According to r2SCAN, Sr3Al2SnO9 (space group P-3m1) has a volume of 11.8 Å³ per atom.